formula	symmetry	method	result
Cu2Sn	Fd-3m	DFT-r2SCAN	states at Fermi level with spin-orbit coupling 0.33 per eV per atom
La6PdAg2	Amm2	DFT-r2SCAN	volume 30.5 Å³/atom